Computed values

| compound | case | method | remark | result |
|---|---|---|---|---|
| SiH4 on an aminated monoclinic HfO2(001) slab with 3.8 bridging NH2 and 3.8 bridging OH per nm² | coverage 0.95 per nm², intact | r²SCAN+rVV10 | the surface is metastable, as it has a lower form | shortest adsorbate–surface H–Hf distance 2.64 Å; maximum change in Si–H bond length upon adsorption 0.005 Å |
| H2 adsorbed on Hf/N-terminated HfN(100) | - | rev-vdW-DF2 | the program warned about an electronic state | shortest H-Hf distance (adsorbate H, surface Hf) 2.32 Å; H–H bond distance in the adsorbate 0.77 Å |